Simulation summary

Formula & System & Theory & Result \\
\hline
rock salt AlN with Mg on 12.5% of the cation sites and compensating vacancies on 4.17% of the N sites & stress-free, one quasi-random Al42Mg6N46 cell & r²SCAN+rVV10 & average QTAIM atomic charge of Al 2.53 e; average QTAIM atomic charge of Mg 1.71 e; average QTAIM atomic charge of N -2.53 e \\
zinc blende AlN with B on 12.5% of the cation sites and La on 12.5% of the cation sites & stress-free, one quasi-random Al36B6La6N48 cell & r²SCAN+rVV10 & average QTAIM atomic charge of Al 2.48 e; average QTAIM atomic charge of La 1.81 e; average QTAIM atomic charge of B 2.23 e; average QTAIM atomic charge of N -2.37 e \\
rock-salt AlN doped with 25 at.% Dy (cation basis) & σ = 0, single SQS configuration, Al₃₆Dy₁₂N₄₈ & r²SCAN+rVV10 & average QTAIM atomic charge of Al 2.50 e; average QTAIM atomic charge of Dy 1.90 e; average QTAIM atomic charge of N -2.35 e \\
Mg-Hf co-doped h-BN-like AlN (16.7% Mg, 16.7% Hf of cation sites), constrained to be planar & epitaxially strained to the (0001) plane of the wurtzite phase at +3% biaxial strain, single Al₃₂Mg₈Hf₈N₄₈ SQS & r²SCAN+rVV10 & average QTAIM atomic charge of Al 2.52 e; average QTAIM atomic charge of Mg 1.70 e; average QTAIM atomic charge of Hf 2.33 e; average QTAIM atomic charge of N -2.35 e \\
Mg-Zr co-doped h-BN-like AlN (16.7% Mg, 16.7% Zr of cation sites), constrained to be planar & epitaxially strained to the (0001) plane of the wurtzite phase at +2% biaxial strain, single Al₃₂Mg₈Zr₈N₄₈ SQS & r²SCAN+rVV10 & average QTAIM atomic charge of Al 2.52 e; average QTAIM atomic charge of Mg 1.70 e; average QTAIM atomic charge of Zr 2.29 e; average QTAIM atomic charge of N -2.34 e \\